Simulation summary

According to HSE06 on r²SCAN geometries, a Ga atom (bonded to 5 O at 1.89 to 2.14 Å) in a-InGaZnO4 (cooling rate 3 K/ps) (undefected host, quenched structure no. 1) (remark: such values missed their lab check; a learned potential made the glass) has a quadrupole coupling C_Q of ⁷¹Ga of 10.7 MHz.